Computed values

crystal	space group	system	method	remark	wavenumber below which vibrational modes carry 50% of the heat current [cm^-1]	wavenumber below which vibrational modes carry 90% of the heat current [cm^-1]
BiZnInS4	Imma	at 300 K	r2SCAN meta-GGA	-	27	80
Rb3GaO3	C2/m	at 300 K	r2SCAN meta-GGA	-	38	298
Fe4O3F5	Cmcm	at 600 K	r2SCAN+U	-	88	247
Ga4GeSb2Se	I-42m	at 300 K	r2SCAN+rVV10	-	43	86
OsTe2	Pnnm	at 300 K	r2SCAN meta-GGA	-	83	143
SrZn2P2	P-3m1	at 300 K	r2SCAN meta-GGA	-	69	106
mullite-type Bi2Al4O9	-	at 600 K	r2SCAN meta-GGA	-	55	315
SbO2F	C2/c	at 600 K	r2SCAN meta-GGA	-	81	193
ordered Sr0.5Ca0.5Te0.5Se0.5	R3m	at 300 K	r2SCAN+rVV10	-	58	112
Mg2CdO3	P-3m1	at 300 K	r2SCAN meta-GGA	-	98	325
SrZnSbF	P4/nmm	at 300 K	r2SCAN meta-GGA	These force constants put the top of the spectrum at 290 cm⁻¹, where frozen waves give 316, so the fit is doubtful	46	104
CuFeAsO6	C2/c	at 300 K	r2SCAN+U	-	86	237
CaSc2O4	Cmcm	at 600 K	r2SCAN meta-GGA	-	115	312
Sr9Ni7O21	R-3c	at 300 K	r2SCAN+U	-	47	99
Cu2NiSiO5	C2/m	at 300 K	r2SCAN+U	-	61	162
La3SbN2	Pmmn	at 600 K	r2SCAN meta-GGA	-	59	184
K4MnBr6	R-3c	at 300 K	r2SCAN+U+rVV10	-	26	82
ordered Sr0.25Ca0.75Se	P4/mmm	at 300 K	r2SCAN+rVV10	-	69	125
Sm2Tc2O7	Fd-3m	at 600 K	r2SCAN meta-GGA	-	59	212
α-manganese sulfide	Fm-3m	at 300 K	r2SCAN meta-GGA	These force constants put the top of the spectrum at 303 cm⁻¹, where frozen waves give 320, so the fit is doubtful	49	171
chalcopyrite cadmium germanium arsenide	I-42d	at 300 K	r2SCAN+rVV10	-	28	91
SrGe3S4	Pm	at 300 K	r2SCAN meta-GGA	-	53	135
arsenopyrite-type RuAsS	-	at 300 K	r2SCAN meta-GGA	-	94	166
BaSiTeO6	P-31c	at 300 K	r2SCAN meta-GGA	-	79	214